Simulation summary

## ordered Mg₀.₇₅Hg₀.₂₅S (space group P4̄3m, no. 215)
DD-RSH-CAM results
theoretical smallest direct gap: 3.566 eV

## IrPdO2 (space group R-3m)
PET-OMAD-S (machine-learned potential) results
volume: 12.4 Å³ per atom

## LuYO₄ (space group Cm, no. 8)
PET-OMat-S+D3(BJ) (machine-learned potential) results
shear modulus (Hill average): 65.56 GPa
Young's modulus (Hill average): 172.9 GPa
Poisson's ratio (Hill average): 0.318
longitudinal speed of sound in a polycrystal: 5.792 km/s
transverse speed of sound in a polycrystal: 2.990 km/s
elastic Debye temperature: 430.9 K

## Hf3ZrSn2 (space group P-4m2), -1.5% biaxial strain in the (001) plane
DFT (PBEsol) results
remark: without LO-TO splitting
highest zone-center phonon: 237 cm⁻¹

## ordered Mg₀.₅Cd₀.₂₅Hg₀.₂₅Se (space group I4̄, no. 82)
BEEF-vdW results
formation energy: -0.81 eV per atom

## PbAs₂S₄ (space group R3̄m, no. 166)
rev-vdW-DF2 results
formation energy: -0.31 eV per atom

## AuAg (space group R-3m)
LDA (VWN) results
resistivity times mean free path, ρλ (in the basal plane): 8.395 10⁻¹⁶ Ω m²
resistivity times mean free path, ρλ (along c): 9.743 10⁻¹⁶ Ω m²

## RbK2TaSe4 (space group I-42m)
evGW0@r2SCAN results
theoretical band gap: 4.30 eV

## ScPOTeSe₂ (space group P1, no. 1), in the AlPOTeSe₂ lattice
DD-RSH-CAM results
theoretical band gap: 2.00 eV

## NbMn₄Pb (space group F4̄3m, no. 216)
DFT (PBEsol) results
density of states within about 0.2 eV of the Fermi level: 1.201 states/eV per atom
spin polarisation near the Fermi level: 41.73 %
shear modulus (Hill average): 62.86 GPa
Young's modulus (Hill average): 170.7 GPa
elastic constant C11: 289.5 GPa
elastic constant C12: 155.0 GPa

## cubic TiS2 (space group Fd-3m)
r2SCANh results
theoretical band gap: 0.29 eV
lab value: TiS2 (C6 (CdI2 type), P-3m1): optical gap 0.7 eV (298 K, near-stoichiometric, slightly Ti-rich)

## NaCaAsO₄ (space group I4̄, no. 82)
DFT (PBEsol) results
formation energy: -1.99 eV per atom

## Y₂AsO₂ (space group I4/mmm, no. 139)
DFT (PBEsol) results
lattice constant a: 3.741 Å
lattice constant c: 12.65 Å
density: 5.340 g/cm³
mean distance to the nearest neighbour: 2.418 Å

## TiNi4Au (space group F-43m)
DFT (PBEsol) results
Poisson's ratio (Hill average): 0.297
longitudinal speed of sound in a polycrystal: 5.656 km/s
transverse speed of sound in a polycrystal: 3.041 km/s
elastic Debye temperature: 440.5 K

## RhTeS₂ (space group C2/m, no. 12), +1.6% (001) biaxial strain
DFT (PBEsol) results
remark: without LO-TO splitting
highest zone-center phonon: 357 cm⁻¹

## B4PAsSb2 (space group R3m)
PET-OMat-S+D3(BJ) (machine-learned potential) results
remark: without LO-TO splitting
highest zone-center phonon: 761 cm⁻¹